First-principles data

When a (10-10)-oriented slab of Au₅Ag (about 9 Å thick ({11-20} on the underlying hexagonal axes), with Mg for the outermost Au) is calculated with r²SCAN, the work function φ is 3.22 eV.